Calculated properties

Formula & Symmetry & System & Theory & Remark & Result \\
\hline
PtPd3Ni2Si3 & Amm2, orthorhombic & - & WC & - & D(E) averaged from about 0.2 eV below to about 0.2 eV above E_F 0.212 states/eV per atom \\
MoSb2 & Pnnm, orthorhombic & in the CrSb2 lattice & DFT (r2SCAN) & - & D(E) averaged from about 0.2 eV below to about 0.2 eV above E_F 0.693 states/eV per atom \\
CrNbS4 & P-6m2, hexagonal & - & rVV10 & doubtful & D(E) averaged from about 0.2 eV below to about 0.2 eV above E_F 0.500 states/eV per atom; shear modulus (VRH average) 26.07 GPa; Hill Young's modulus E_H 67.26 GPa; second-order elastic constant C11 173.2 GPa; second-order elastic constant C12 57.36 GPa; second-order elastic constant C13 12.01 GPa \\
Ti2MnOs & Fm-3m, cubic & at 6 gigapascals & DFT (PBE) & - & D(E) averaged from about 0.2 eV below to about 0.2 eV above E_F 0.647 states/eV per atom; Fermi velocity averaged over the Fermi surface 4.412 10⁵ m/s; spin polarization near E_F -25.24 %; maximum local spin moment 0.638 μ_B \\
PtBi2 (platinum dibismuthide) & P31m, trigonal & - & DFT (PBE) & - & D(E) averaged from about 0.2 eV below to about 0.2 eV above E_F 0.402 states/eV per atom \\
InGaNAs & R3m, rhombohedral & +2% [0001] uniaxial strain, lateral dimensions fixed & DFT (r2SCAN) & - & D(E) averaged from about 0.2 eV below to about 0.2 eV above E_F 0.102 states/eV per atom \\
Mn2InP3 & P-6m2, hexagonal & at 9 gigapascals & DFT (PBEsol) & - & D(E) averaged from about 0.2 eV below to about 0.2 eV above E_F 0.791 states/eV per atom \\
Nb2AsP & Imm2 & +3% uniaxial strain along [010] & optB88-vdW & - & D(E) averaged from about 0.2 eV below to about 0.2 eV above E_F 0.196 states/eV per atom; energy relative to the unstrained structure 8.706 meV/atom; uniaxial stress σ (positive in tension) 5.583 GPa \\